r2SCAN run on KTlI2 (space group Cm) finished: ΔHf = -1.20 eV per atom
r2SCAN run on Sn (elemental tin) (space group R-3) finished: theoretical band gap = 0.00 eV; vs measured: Sn (α (gray tin)): band gap 0.0 eV